According to LDA, GaBP2 (R3m) (remark: doubtful: the gap is so narrow that the bands may be inverted) has a mh* (harmonic average over directions) of 0.261 mₑ.
According to LDA, KNa₂Sb (Fm3̄m) (ε_biax = -1.6% in the (001) plane) has an E(ε) − E(0) of 2.009 meV per atom and a mean in-plane normal stress in the tension-positive convention of -0.687 GPa.
At the vdW-DF3-opt2 level, ZnHfSb (P4/nmm) shows a V/N of 20.8 Å3/atom.
At the MACE-MPA-0 (machine-learned potential) level, SrCdO₂ (P3₁21) shows a ΔEf of -1.94 eV per atom.
According to HSE06, LaNiGe (P6̄m2) has a frequency of the lowest Γ-point optical mode (negative values denote imaginary frequencies) of 97.58 1/cm.
At the Stillinger-Weber (force field) level, Zn4SSeTe2 (Cm) (+3% uniaxial strain along [010], other dimensions held) shows a frequency of the lowest Γ-point optical mode (negative values denote imaginary frequencies) of 78.75 1/cm.
According to LDA, ZrTaAlC (P-3m1) has a density of states N(E) averaged over approximately EF ± 0.2 eV of 0.340 states/eV per atom.
At the r2SCAN+D3(BJ) level, LaBr₂ (R3m) (ε_biax = -1.2% in the (0001) plane) (remark: without LO-TO splitting) shows an ω_max(Γ) of 188 1/cm.
According to PBEsol, LaGaAl (C2/m) has a frequency of the lowest Γ-point optical mode (negative values denote imaginary frequencies) of 76.31 1/cm, an electron-phonon coupling parameter of 0.411 and an electron mean free path at room temperature of 4.543 nm.
At the SevenNet-l3i5 (machine-learned potential) level, Cs₃Ta₂NbO₉ (Cmmm) shows a ΔEf of -2.31 eV per atom.
At the PET-OMat-S (machine-learned potential) level, BeHg3S2Te2 (R3m) shows a bulk modulus B of 42 GPa.
According to PET-OMat-S (machine-learned potential), BaCu₂In (R3̄m) has a bulk modulus B of 44 GPa.